Calculations on an In atom (with a share of the trapped electrons; neighbours O at 2.10, 2.20, 2.33 and 2.42 Å; nearest metal In at 2.78 Å; 1.88 Å from the defect) at an O vacancy (charge 0; the missing O was bonded to 3 In and 1 Ga; nearest metals In at 1.9 Å, In at 2.1 Å, In at 2.3 Å, Ga at 2.9 Å and Zn at 3.3 Å) in amorphous oxide with a metal composition of In:Ga:Zn = 3:1:2 with LAK on r2SCAN geometries (remark: such values missed their lab check, which had only other elements; a learned potential made the glass) yield a quadrupole coupling C_Q of ¹¹⁵In of -374 MHz and a field-gradient asymmetry η of 0.30.

Calculations on Co_{Sn} in tetragonal rutile SnO₂ (most stable geometry for each charge state) with r²SCAN (remark: the spin is unsure; the supercell may bias an open shell's anisotropy; not checked against measurements) yield a lowest principal value of the elastic dipole (positive if it expands the crystal) (charge +1, Fermi level at the valence band top) of -15.6 eV, a middle principal value of the elastic dipole (positive if it expands the crystal) (charge +1, Fermi level at the valence band top) of -14.5 eV and a highest principal value of the elastic dipole (positive if it expands the crystal) (charge +1, Fermi level at the valence band top) of -10.5 eV.

Calculations on a Ti atom (bonded to 4 Cl, and to As of the surface) of intact adsorbed TiCl4 on bare, unpassivated (110) GaAs (adsorbate coverage of 0.74 per nm²) with HSE06 ΔSCF on r2SCAN+rVV10 geometries (remark: not checked against measurements; less sure, as electrons probably drifted into a level that the hole pulls down; less sure for a transition metal in a compound) yield a core-level Ti 2p3/2 binding-energy shift (relative to Ti bonded to 4 Cl in gaseous TiCl4) of -3.79 eV.

Calculations on a C atom (bonded to 3 H and C) of intact adsorbed BuSH on clean, distorted cubic TaN(100) surface (adsorbate coverage of 0.65 per nm²) with r2SCAN on r2SCAN+rVV10 geometries (remark: the thin slab distorts; the surface is metastable, as it has a lower form; the hole is probably overscreened in this small cell) yield a Bader charge of C (with the core hole, counting its charge) of -1.12 e and an adsorbate's gain of Bader electrons with the core hole (which overstates the charge transfer) of 0.43.

Calculations on interstitial O in InAl3P4 (P-43m) (an ordered alloy) with HSE (remark: a lower state may be missing; a charge may not be stable; the host's gap may be too narrow; this method missed its lab check) yield a transition level above valence band (0/-2) of 1.66 eV and a transition level below conduction band (0/-2) of 0.74 eV.

Calculations on an O vacancy with one H 3.1 Å away (charge 0; as a hydroxyl; the missing O was bonded to 1 In and 2 Ga; the metals nearest to the vacant site are Ga at 1.5 Å, Ga at 1.5 Å, Ga at 3.0 Å, In at 3.0 Å and In at 3.4 Å) in amorphous In-Ga oxide (In:Ga = 1:5) with r²SCAN (remark: not checked against measurements; a learned potential made the glass; this form is never the stable one in HSE06) yield a standard deviation of the whole ESR pattern from In, Ga and H hyperfine splittings of 152.8 mT, a standard deviation of the whole ESR pattern from In, Ga and H hyperfine splittings (without the nucleus that adds most) of 29.4 mT and a participation ratio of the spin (as a share of a cell of about 180 atoms) of 0.021.

With rev-vdW-DF2, we obtain for the band of the bend of OH bonded to two Hf (the higher in wavenumber of 2 such; one mode per cell) at the reacting site after the step O-H* + ZrCl4 → O-ZrCl3* + HCl on hydroxylated monoclinic HfO2(-111), with 2.3 terminal OH and 2.3 bridging OH per nm² (1.3 nm² cell) (remark: not checked against measurements; the product may have lower forms) an infrared intensity (per cell, field normal to the surface) of 0.7 km/mol.

Calculations on a Si atom (in C7H18NSi, which has no bond to the surface; bonded to N and 3 C) of reacted trimethyl(pyrrolidino)silane (turned into C7H18NSi (with H from the slab, with no bond to the surface)) on OH-terminated anatase TiO₂(001) (4.7 terminal OH nm⁻²) (adsorbate coverage of 0.78 per nm²) with r2SCAN on r2SCAN+rVV10 geometries (remark: the real surface's full reconstruction is left out; other products may be lower) yield a Bader charge of Si (ground state) of 2.83 e, a Bader charge of Si (with the core hole, counting its charge) of 2.01 e and an adsorbate's gain of Bader electrons with the core hole (which overstates the charge transfer) of 0.07.

With r2SCAN-D4//ωB97X-D3(BJ), we obtain for the gas-phase dissociative ionization e⁻ + W(CO)4(PMe3) → W(CO)4 + PMe3⁺ + 2 e⁻ (remark: not checked against measurements) a thermochemical threshold energy at 0 K of 9.75 eV.

With r²SCAN, we obtain for a Ga atom (bonded to 6 O; 3.65 Å from the defect) at an O vacancy holding one H (charge +1; as H on metal; the missing O was bonded to 1 In, 2 Ga and 1 Zn; nearest metals Ga at 1.9 Å, In at 2.4 Å, Zn at 2.5 Å, Ga at 2.6 Å and Ga at 3.5 Å) in amorphous oxide with a metal composition of In:Ga:Zn = 3:2:1 (remark: not checked against measurements; a learned potential made the glass; without the cell's charged background, about 0.2 eV higher per unit of positive charge; with the core hole its sign may differ) an initial-state Ga 1s binding-energy shift (relative to its element's mean in the defect-free film) of -0.14 eV and an initial-state Ga 1s binding-energy shift (relative to the same atom without the defect) of -0.02 eV.

With HSE, we obtain for the Be_{Ga}-v_{Ga} complex in wurtzite GaN (charge -1, spin 3/2, about C1 symmetry, nucleus: Ga with 4 N at 1.93 to 1.96 Å, 4.75 Å from the atom with the most spin) a quadrupole coupling eQVzz/h of ⁶⁹Ga of 11.4 MHz, a field-gradient asymmetry η of 0.22, a net spin on the atom (in its Voronoi cell) of -0.004 electrons, a net s spin on the atom (in its PAW sphere) of -0.006 electrons, a net p spin on the atom (in its PAW sphere) of -0.011 electrons and a net d spin on the atom (in its PAW sphere) of 0.009 electrons.

With RPBE//rev-vdW-DF2, we obtain for the reaction Ni(CH2CHCH2)(Cp)* → Ni(CH2CHCH2)* + (Cp)* on Al/Ni-terminated NiAl(110) precovered with 10.7 H per nm² (simulation cell of 0.94 nm² in the surface plane) (remark: a lower path may have been missed; DFT didn't follow the whole path; the reactant is unbound in this method, so this means little) an activation barrier from the adsorbed reactant of 1.13 eV.

Calculations on a recoiling Sb atom in GaSb (F-43m) (bonded to 4 Ga, 144-atom cell at 0 K, kicked about 3° off [111], 68° from pointing at a bonded neighbour, on a line that passes 2.3 Å from the Ga atom 4.5 Å ahead) with r2SCAN molecular dynamics yield a greatest kinetic energy of any other atom (after a recoil of 14.3 eV) of 0.7 eV.

With RPBE//rev-vdW-DF2, we obtain for the reaction SiI2CH3* → SiICH3* + I* on Mo/Si-terminated tetragonal MoSi2(110) (remark: not checked against measurements) a reaction energy (each species adsorbed separately) of 0.11 eV.

With RPBE on rescaled r2SCAN geometries, we obtain for interstitial iodine diffusion in W (Pm-3n, cubic) (remark: not checked against measurements; the small cell strains the interstitial, raising its energy; the small cell strains the saddle, raising its energy) a migration barrier for diffusion in three dimensions (without zero-point energy) of 0.73 eV and a migration barrier for diffusion in three dimensions (with zero-point energy from r2SCAN) of 0.73 eV.

With r2SCAN+rVV10, we obtain for an isolated Co adatom on Cu(111) covered with 0.25 ML of Cl (remark: not checked against measurements; the search for paths was incomplete; the added element's arrangement is assumed) a hopping diffusion barrier in the easiest direction of 0.179 eV.

With PBEsol on r2SCAN+rVV10 geometries, we obtain for an isolated ZnO(0001) slab of 7 cation planes built from the P6_3mc wurtzite phase (2×2 cell, with 2 × (OH⁻ added on the positive face and H⁺ added on the negative face), doped with 2 N for O and 1 O vacancy per 36 Å² cell, dopants in the outermost cation layer at the polarization's negative face) (remark: not checked against measurements) a solution energy (taking up NH3 and giving off H2O) of 1.514 eV per N.

Calculations on gaseous Ta(NEt)Cl3 (name: trichloro(ethylimido)tantalum) with G0W0@ωB97X-D3(BJ)//ωB97X-D3(BJ) (remark: not checked against measurements) yield a binding energy of occupied level 13 (counted from the highest, with levels of like energy grouped) of 24.8 eV and a binding energy of occupied level 14 (counted from the highest, with levels of like energy grouped) of 26.7 eV.

With HSE06 on r2SCAN geometries, we obtain for an O atom (bonded to 3 In and 1 Ga; 3.59 Å from the defect) at an O vacancy holding two H (charge +2; as one H on metal and a hydroxyl; the missing O was bonded to 4 In; nearest metals In at 2.1 Å, In at 2.5 Å, In at 2.6 Å, In at 3.1 Å and In at 3.7 Å) in amorphous oxide with a metal composition of In:Ga:Zn = 3:1:1 (remark: such values missed their lab check; a learned potential made the glass) a quadrupole coupling C_Q of ¹⁷O of 2.50 MHz.

Calculations on Os on Al's site in α-Al2O3 (R-3c) (in its lowest form at each charge) with DD-r2SCAN (remark: not checked against measurements) yield a transition level above valence band (+1/0) of 4.52 eV, a pressure coefficient of the transition level's height above the valence band (+1/0) of 3 meV/GPa and a pressure coefficient of the transition level's depth below the conduction band (+1/0) of 48 meV/GPa.

Calculations on the gas-phase reaction SiHF₃ + H₂ → SiH₂F₂ + HF with ωB97X-D3(BJ) yield a Si-H distance (new bond in the first product) of 1.47 Å, a Si-H Mayer bond order (new bond in the first product) of 0.95, a Hirshfeld charge on the Si in the first product of 0.53 e, a H-F distance (new bond in the second product) of 0.93 Å and a H-F Mayer bond order (new bond in the second product) of 0.97.

With ωB97X-D3(BJ), we obtain for the transition state of the gas-phase ligand exchange GaF3 + Si(CH3)3(N(CH3)2) → Ga(N(CH3)2)F2 + SiF(CH3)3 (singlet PES) a Si-F distance (forming bond) of 1.84 Å and a Si-F Mayer bond order (forming bond) of 0.59.

Calculations on an O atom (bonded to 2 In, 1 Ga and 1 Zn; 3.57 Å from the defect) at an O vacancy (charge +2; the missing O was bonded to 2 In, 1 Ga and 1 Zn; nearest metals Zn at 2.2 Å, Ga at 2.3 Å, In at 2.5 Å, In at 2.5 Å and Ga at 3.2 Å) in amorphous oxide with a metal composition of In:Ga:Zn = 4:1:1 with LAK on r2SCAN geometries (remark: such values missed their lab check; a learned potential made the glass; includes a lasting rearrangement of the glass) yield a quadrupole coupling C_Q of ¹⁷O of 2.77 MHz.

Calculations on C_{Al} in luzonite AlGa₃As₄ (chemically ordered alloy) with DD-RSH-CAM yield a distance from the C atom to its nearest neighbour, As (charge +1) of 2.09 Å, a displacement of the C atom from the lattice site (charge +1) of 0.02 Å, a distance from the C atom to its nearest neighbour, As (charge 0) of 2.13 Å, a displacement of the C atom from the lattice site (charge 0) of 0.01 Å, a distance from the C atom to its nearest neighbour, As (charge -1) of 1.97 Å and a displacement of the C atom from the lattice site (charge -1) of 1.07 Å.

Calculations on interstitial Li at the C core of the Frank partial of vacancy type in SiC (P6₃mc, hexagonal) (4H polytype, b = 1/4[0001], u = ⟨11-20⟩, stacking-fault plane (0001), lowest-energy core model found, linear defect density 1 per 12.3 Å) with r²SCAN yield a distance from Li to its nearest atom (at the core, charge 0) of 1.90 Å, a Löwdin charge of Li (at the core, charge 0) of 0.77 e, a Hirshfeld moment of Li (at the core, charge 0) of 0.01 μB, a distance of its best site from the core's centre (charge 0) of 1.2 Å and an excess Voronoi volume of its best site in the clean core (charge 0) of -2.5 %.

With r²SCAN, we obtain for an O atom (bonded to 1 In and 2 Ga; 3.46 Å from the defect) at an O vacancy holding one H (charge -1; as H on metal; the missing O was bonded to 3 Ga; nearest metals Ga at 1.9 Å, Ga at 2.1 Å, Ga at 2.4 Å, Ga at 2.7 Å and Ga at 3.4 Å) in amorphous In-Ga mixed oxide with a molar In-to-Ga ratio of 1:2 (remark: not checked against measurements; a learned potential made the glass; it may ionize in a larger cell; metals trap two of the electrons, and in HSE06 such forms are almost never as stable as charge +1; without the cell's charged background, about 0.2 eV higher per unit of positive charge; with the core hole its sign may differ) an initial-state O 1s binding-energy shift (relative to its element's mean in the defect-free film) of -0.08 eV and an initial-state O 1s binding-energy shift (relative to the same atom without the defect) of 0.21 eV.

With ωB97M-V/SMD//B3LYP-D4, we obtain for the aqueous reaction of HF with B(OH)₂-OSi(OH)₃ (a model cluster for borosilicate glass) that breaks the B–O bond (cluster-continuum, 1 added explicit waters, etchant at 1 M, addition–elimination via an adduct) (remark: this method missed its lab check) a Gibbs energy of the third intermediate relative to the separated reactants (adduct, 25 °C) of 39.4 kJ/mol and a Gibbs energy of the product complex relative to the separated reactants (25 °C) of 12.9 kJ/mol.

Calculations on a C atom (in C4H10AlO; bonded to H, O and 2 C) of reacted AlMe2(OiPr) (split into C4H10AlClO (with Cl from the slab, with no bond to the surface) and CH3 (on Ge)) on Si₀.₅Ge₀.₅(100)(2×1) surface with one chlorine atom bonded to each end of every dimer (adsorbate coverage of 0.82 per nm²) with r2SCAN+rVV10 (remark: one random arrangement of the alloy; other products may be lower) yield a bond length C-H of 1.10 Å, a bond length C-O of 1.42 Å, a bond length C-C of 1.52 Å and a height above the adsorbate-free surface's top heavy atom of 2.5 Å.

With RPBE on rescaled r2SCAN geometries, we obtain for interstitial sulfur diffusion in IrSi (Pnma, orthorhombic) (S kicks out Si and takes its lattice site en route) (remark: not checked against measurements) a migration barrier for diffusion within the (100) plane (without zero-point energy) of 1.64 eV and a migration barrier for diffusion within the (100) plane (with zero-point energy from r2SCAN) of 1.61 eV.

Calculations on B at an Ti site in a-Ti₃₅Al₁₅N₅₀ (site-averaged) with PBEsol on r2SCAN geometries (remark: not checked against measurements; a learned potential made the glass; some hops don't start from their lowest state; only 2 sites gave a value; sites were chosen for an easy hop of the host's atom) yield a barrier to hop into a neighbouring Ti vacancy of 0.83 eV.

Calculations on a vacancy of Cd next to interstitial H in zinc-blende CdTe (F-43m) (in its lowest form at each charge) with r²SCAN (remark: not checked against measurements) yield a lowest principal value of the elastic dipole (positive if it expands the crystal) (charge -1, Fermi level at the valence band top) of -5.5 eV, a middle principal value of the elastic dipole (positive if it expands the crystal) (charge -1, Fermi level at the valence band top) of -4.3 eV and a highest principal value of the elastic dipole (positive if it expands the crystal) (charge -1, Fermi level at the valence band top) of -4.3 eV.

Calculations on an O atom (bonded to 2 In and 2 Zn; to 2 In and 1 Zn without the defect; 3.84 Å from the defect) at interstitial H (charge -1; as H on metal; nearest metals In at 1.8 Å, Zn at 1.9 Å, Ga at 2.7 Å, Zn at 2.8 Å and In at 3.6 Å) in amorphous oxide with a metal composition of In:Ga:Zn = 2:1:2 with r²SCAN (remark: such values missed their lab check; a learned potential made the glass; usually not the lowest form at this charge; includes a lasting rearrangement of the glass) yield a quadrupole coupling C_Q of ¹⁷O of 3.19 MHz and a field-gradient asymmetry η of 0.32.